Simulation summary

Calculations on NbVS4 in Pmmn with r²SCAN+rVV10 yield an atomic volume of 19 Å3/atom.

Calculations on ThMnSiH in P4/nmm with r2SCAN meta-GGA yield a shear elastic modulus of 62 GPa and a Young's modulus E of 153 GPa.

Calculations on Co3AuO6 in P2/m with r²SCAN+U yield a formation energy per atom of -0.8 eV per atom.

Calculations on Ti3WN6 in C2/m with r2SCAN meta-GGA yield a formation energy per atom of -1.2 eV per atom.

Calculations on La2NiN2 (211) in I4/mmm (nonmagnetic calculation) with r2SCAN meta-GGA yield a surface energy γ of 1.1 J/m2.

With r²SCAN+U, we obtain for α-PbCl2-type manganese(II) fluoride a formation energy per atom of -2.9 eV per atom. Measurements on MnF2 (P42/mnm) find a formation enthalpy of -189 kcal/mol (single crystal, 298 K).

With r²SCAN+U, we obtain for Co2MnSiO6 in P2/c an atomic volume of 11 Å3/atom.

Calculations on the (211) surface of Fe3Ni in Fm-3m with r2SCAN meta-GGA yield a surface energy γ of 2.5 J/m2.

With r2SCAN meta-GGA, we obtain for LiHgPb2 in Pmmm a calculated density of 10.07 g/cm^3, a signed distance to the hull of all other phases (positive above) of 46 meV per atom, a cohesive energy of 2.06 eV per atom and an electronic density of states at the Fermi level N(EF) of 0.37 per eV per atom.

With r2SCAN meta-GGA, we obtain for Sc6Ir2B in P4/mmm an atomic volume of 19 Å3/atom.

Calculations on SrTiCu in P4/nmm with r2SCAN meta-GGA yield a formation energy per atom of -0.1 eV per atom.

Calculations on SrYMgZr2N5 in R3m with HSE06 hybrid DFT yield a computed min. direct gap of 2.18 eV.

With the learned potential PET-OMATPES, at its own relaxed structure and not DFT's, we obtain for CsMn2SbBr2 in P-1 a V0 (MLIP-relaxed structure) of 33.09 Å3/atom, a MLIP formation energy (MLIP-relaxed structures) of -1.042 eV per atom and a ΔE_MLIP vs. competing phases (all phases MLIP-relaxed) of 104 meV per atom.

With r²SCAN+U, we obtain for CuMnO3 in Imm2 a formation energy per atom of -1.3 eV per atom.

Calculations on Sr3C4Te in C2/m with HSE06 hybrid DFT yield a computed min. direct gap of 2.67 eV.

Calculations on Mn5OsIrGa in Pmm2 with r2SCAN meta-GGA yield a formation energy per atom of -0.3 eV per atom.

Calculations on Fe9Si3O16 in R3m with r2SCAN meta-GGA yield a net magnetic moment μ of 1.0 Bohr magnetons per atom.

With r2SCAN meta-GGA, we obtain for Fe2CoNi (001) in P4/mmm a surface energy γ of 2.4 J/m2.

With r2SCAN meta-GGA, we obtain for the (010) surface of La2MgGeO6 in P21/c a surface energy γ of 1.4 J/m2.

With r2SCAN meta-GGA, we obtain for K2NiF4-type Ba2RuO4 in I4/mmm (remark: the magnetic order is undecided) a largest atomic magnetic moment of 1.15 Bohr magnetons, a magnetization of 0.22 T, an abs((N_↑ − N_↓)/(N_↑ + N_↓)) at EF of 92 % and an energy gain of the FM state over the most stable alternative spin configuration of 3 meV per magnetic atom.

With HSE06 hybrid DFT, we obtain for Fe3Sc5O12 in P-6m2 a computed electronic band gap of 3.2 eV.

Calculations on potassium yttrium pyrophosphate (KYP2O7) in P2_1/c with HSE06 hybrid DFT yield a computed min. direct gap of 7.06 eV.

Calculations on Cs3Al2H9 in P6_3/mmc with r²SCANh yield a formation energy per atom of -0.3 eV per atom.

With r²SCAN+rVV10, we obtain for Cu3Pd(P2O7)2 in P1 a formation energy per atom of -1.8 eV per atom.